DFT results

At the DFT-r2SCAN level, Zr(Nb) in A15 Nb3Rh (1-in-24 replacement) shows a lattice parameter a of 5.159 Å, an average distance from the dopant site to its 14 nearest neighbors of 3.021 Å and a volumetric strain based on volume per atom of 0.623 %.
At the HISS level, the (100) surface of SrSnS2 (P21/m) (8.4 Å film) shows a theoretical band gap of 2.2 eV.
At the DFT-PBEsol level, C(N)[0] (site 1 of 3) in CN3Nb3Zr (P3m1) (relative to the pure elements, supercell of 32 atoms) shows a formation enthalpy of 1.5 eV.
At the HSEsol+SOC level, a (010)-oriented surface of BaIS (C2/m) (thickness t = 9.5 Å) shows an E_vac − E_CBM of 2.6 eV.
At the DFT-HSE06 level, a (11-20)-oriented surface of B4CrTa (P6/mmm) (thickness t = 9.2 Å) shows a theoretical band gap of 0.0 eV.
According to TM, a neutral Sr-on-Ga antisite in SrPt3Ga2 (P6/mmm) (36-atom cell, from the pure elements) (remark: doubtful: it includes the strain energy of another functional's geometry) has a formation enthalpy of 3.1 eV.
According to DFT-HSE06, V(B)[0] in B2InO6Sr (R-3) (relative to the pure elements, supercell of 40 atoms) (remark: doubtful: it includes the strain energy of another functional's geometry) has a formation enthalpy of 5.4 eV.
At the DFT-HSE06 level, V(O)[0] (site 2 of 4) in Cu2H2NaO10Se2 (C2/m) (calculated in a cell of 34 atoms) shows a theoretical HOMO-LUMO energy gap ΔEHL of 0.000 eV, a total spin moment per cell of 2 Bohr magnetons and a largest single-site spin moment (m_max) of 0.628 Bohr magnetons.
At the r²SCAN+SOC level, V(Nb)[0] (site 3 of 5) in Al3Nb12Sn (Pmmm) (calculated in a cell of 32 atoms) shows a DOS within ~0.4 eV of EF of 1.055 states/eV per atom.
At the rev-vdW-DF2 level, NbS5Te3V2W (Pm) shows a total magnetic moment per atom of 0.1 μB/atom.
At the DFT-PBEsol level, Hg(Ga) in D03 Fe3Ga (1-in-8 replacement) shows a substitutional energy of 2.2 eV.
At the PET-OMat-S (machine-learned potential) level, V(Lu)[0] in LuO3Y (R3c) (relative to the pure elements, supercell of 30 atoms) shows a formation enthalpy of 13.1 eV.
At the r²SCAN+D3(BJ) level, a sheet of Mo3S10W2 (Cm) (2-layer slab) shows a nearest-neighbor distance averaged over all atoms of 2.401 Å, a thickness between the outermost atoms of 9.309 Å and an average interlayer spacing of 6.187 Å.
According to DFT-HSE06, a (110)-oriented surface of CHf5N4 (C2/m) (thickness t = 9.1 Å) has a DOS within ~0.2 eV of EF of 0.253 states/eV per atom.
At the PET-MAD-S 1.6 (machine-learned potential) level, Ge3Nb4V (I4/mcm) shows a cell volume per atom of 16 Å³ per atom.
At the DFT-r2SCAN level, S(N) in B2Ir2LaN (I4/mmm) (1-in-5 replacement) shows a lattice parameter a of 3.916 Å, a unit-cell parameter c of 10.38 Å, an average distance from the dopant site to its 2 nearest neighbors of 2.108 Å and a volumetric strain based on volume per atom of 3.660 %.
According to DFT-PBEsol, a neutral Nb vacancy in NbAlC (P4/nmm) (48-atom cell) has a DOS within ~0.4 eV of EF of 0.396 states/eV per atom.
According to r²SCAN+SOC, Nb substituting for Sc in Sc2CoAl8 (P4/mmm) (1 in 8) has a substitutional energy of 0.6 eV.
At the MACE-MPA-0 (machine-learned potential) level, Co4Ga (I4/m) shows an elastic stiffness coefficient c44 of 112.0 GPa, a maximum zone-centre phonon frequency ω_max of the modelled cell of 210.2 1/cm, a Poisson's ratio (Voigt–Reuss–Hill average) of 0.321, a longitudinal wave speed cL in a polycrystal of 5.468 km/s, an isotropic aggregate VS of 2.810 km/s and a θD^el of 415.6 K.
According to DFT-HSE06, a (100)-oriented surface of AsCu2NiS4 (I-42m) (thickness t = 7.8 Å) has a theoretical band gap of 0.0 eV.
According to rev-vdW-DF2, Sc6SeSi2Te3 (P-1) has a DOS within ~0.4 eV of EF of 0.389 states/eV per atom.
According to DFT-r2SCAN, a (110)-oriented surface of PtTa5 (C2/m) (thickness t = 9.5 Å) has a nearest-neighbor distance averaged over all atoms of 2.683 Å, a separation of the film's two opposite outermost atomic planes of 8.058 Å and a minimum interatomic distance of 2.600 Å.
According to DFT-r2SCAN, a (110)-oriented surface of MnRuVZn (F-43m) (thickness t = 6.2 Å) (remark: doubtful) has a total magnetic moment per atom of 0.5 μB/atom.
At the DFT-r2SCAN level, CuGaSn (R-3m) shows a lattice parameter a of 4.312 Å, a unit-cell parameter c of 21.21 Å, a density of 7.353 g/cm³, a nearest-neighbor distance averaged over all atoms of 2.524 Å and a minimum interatomic distance of 2.465 Å.
According to DFT-r2SCAN, Ge(Ti) in NiAs-type titanium monoselenide (P63/mmc) (1-in-18 replacement) has a lattice parameter a of 3.473 Å, a unit-cell parameter c of 6.731 Å, an average distance from the dopant site to its 6 nearest neighbors of 2.700 Å and a volumetric strain based on volume per atom of 2.474 %.
At the DFT-r2SCAN level, Cl(Te) (site 3 of 6) in MoSTe3W (Pm) (1-in-12 replacement) shows a DOS within ~0.4 eV of EF of 0.300 states/eV per atom.
At the DFT-HSE06 level, Ni(In) in pyrochlore indium germanate (1-in-8 replacement) shows a lattice parameter a of 9.681 Å, an average distance from the dopant site to its 2 nearest neighbors of 1.990 Å and a volumetric strain based on volume per atom of -1.142 %.
According to MS0, a (110)-oriented surface of In2SSn (I-42d) (thickness t = 8.8 Å) has a theoretical minimum direct energy gap of 0.821 eV.
At the MS-PBEl level, Hf2ZrAuN (P4/mmm) shows a cell volume per atom of 17 Å³ per atom.
At the DFT-r2SCAN level, BMoTa (Cmcm) shows a lattice parameter a of 3.250 Å, a unit-cell edge length b of 14.91 Å, a unit-cell parameter c of 3.161 Å, a density of 12.48 g/cm³, a nearest-neighbor distance averaged over all atoms of 2.254 Å and a minimum interatomic distance of 1.891 Å.
According to DFT-PBEsol, K2Zn2ScInCl12 (C2) (remark: doubtful: two programs disagree under PBEsol) has an electron effective mass m* of 1.11 m_0.
At the DFT-PBEsol level, V(Ni)[0] (next to 4 Fe, 6 Ni and 2 Pt) in Fe3Ni7Pt2 (P4/mmm) (relative to the pure elements, supercell of 48 atoms) shows a formation enthalpy of 1.8 eV.